DFT results

- Al diffusion along the Σ5 (210)[001] symmetric tilt grain boundary in fcc Cu: RPBE (remark: the same calculation in r2SCAN missed its lab check) energy of the substitutional Al above the most stable state of Al there 0.00 eV, energy of the pair of substitutional Al and a vacancy on Cu sites above the most stable state of Al there 0.33 eV, energy of the Al interstitial or interstitialcy above the most stable state of Al there 0.29 eV